DFT results

Cd3HgTe4 (space group Amm2, #38) was studied in PBE0 (remark: doubtful: it includes the strain energy of another functional's geometry), where its energy of mixing from CdTe and HgTe in the P42/mnm structure equals 1.087 meV/atom.